Calculated properties

rev-vdW-DF2 run on bare Pt(111), ordered monolayer of the amine C8H19N (R-NH2 → RNH2*, R = octyl), 4.28 molecules per nm², 2 per cell (remark: this kind of calculation missed its lab check; such changes were mostly too negative) finished: ΔΦ = -3.39 eV
r2SCAN+rVV10 on rev-vdW-DF2 geometries run on adsorbate-free MgO(100), ordered monolayer of the thiol C8H18S (R-SH → RS* + H*, R = octyl, H* on a surface anion), Γ = 3.79 molecules nm⁻², 1/cell (remark: this kind of calculation missed its lab check; such changes were mostly too negative; protons moved, so the layer isn't quite the equation's product) finished: coating-induced work function change Δφ from the vacuum level shift under flat-band conditions = -1.01 eV
BEEF-vdW on rev-vdW-DF2 geometries run on bare Ag(111) substrate, ordered monolayer of the amine C12H27N (R-NH2 → RNH2*, R = dodecyl), Γ = 3.97 molecules nm⁻², 2/cell (remark: this kind of calculation missed its lab check; such changes were mostly too negative) finished: ΔΦ = -2.06 eV
optB88-vdW on rev-vdW-DF2 geometries run on bare β-Mo2N(001), ordered monolayer of the thiol C18H38S (R-SH → RS* + ½ H2, R = octadecyl), Γ = 3.69 molecules nm⁻², 2/cell (remark: this kind of calculation missed its lab check; r2SCAN+rVV10's magnetism here may be an artefact; such changes were mostly too negative; noisy by about 0.05 eV) finished: ΔΦ = -0.94 eV
rev-vdW-DF2 run on bare Al(111) substrate, ordered monolayer of the carboxylic acid C9H18O2 (R-COOH → RCOO* + ½ H2, R = octyl), Γ = 4.84 molecules nm⁻², 1/cell (remark: this kind of calculation missed its lab check; such changes were mostly too negative; a thicker slab binds a little more weakly) finished: ΔΦ = -1.91 eV
r2SCAN+rVV10 on rev-vdW-DF2 geometries run on bare Pd(111), ordered monolayer of the phosphonic acid C6H7O3P (R-PO(OH)2 → RPO3H* + ½ H2, R = phenyl), 3.81 molecules per nm², 2 per cell (remark: this kind of calculation missed its lab check; r2SCAN+rVV10's magnetism here may be an artefact; such changes were mostly too negative) finished: ΔΦ = -1.24 eV
rev-vdW-DF2 run on bare Co(0001) substrate, ordered monolayer of the carboxylic acid C12H25NO2 (R-COOH → RCOO* + ½ H2, R = 11-aminoundecyl), Γ = 4.76 molecules nm⁻², 1/cell (remark: this kind of calculation missed its lab check; such changes were mostly too negative) finished: ΔΦ = -2.48 eV
rev-vdW-DF2 run on uncovered (10-10) surface of hexagonal wurtzite-type ZnO, ordered monolayer of C6H6O (R-OH → RO* + H*, R = phenyl, H* on a surface anion), Γ = 2.98 molecules nm⁻², 1/cell (remark: this kind of calculation missed its lab check; such changes were mostly too negative) finished: coating-induced work function change Δφ from the vacuum level shift under flat-band conditions = -0.64 eV